1. CaCu2In (space group P63/mmc, hexagonal): r²SCAN E_form -0.21 eV per atom
2. ZrPd2P2 (space group P-3m1): r²SCAN E_form -0.90 eV per atom
3. V4IrC2 (space group Cmcm, orthorhombic): r²SCAN E_form -0.54 eV per atom
4. Hg7Cd4 (space group P-6m2, hexagonal): r2SCAN+rVV10 E_form 0.01 eV per atom
5. Sr3Si2 (space group P43212, tetragonal): r²SCAN E_form -0.46 eV per atom
6. barium zincate (space group Cmcm, orthorhombic): r²SCAN E_form -2.26 eV per atom
7. Cs10As2S8BrCl3 (space group Cm): HSEsol E_form -1.32 eV per atom
8. Y2Ag2InSn (space group P3m1): r2SCAN+rVV10 E_form -0.58 eV per atom
9. VO (space group Pmmn): HSE E_form -2.48 eV per atom; vs measured: VO (Fm-3m): formation enthalpy -418.4 kJ/mol, or -2.168 eV/atom (298 K)
10. AgV2S4 (space group P3m1, trigonal): r2SCAN+rVV10 E_form -0.90 eV per atom
11. Ba5SrO6 (space group C2/m, monoclinic): r²SCAN E_form -2.78 eV per atom
12. beta-gallium(II) selenide: HSE06+D3 E_form -0.67 eV per atom; vs measured: GaSe (phase not stated): formation enthalpy -35 kcal/mol, or -0.759 eV/atom (298 K, combustion calorimetry)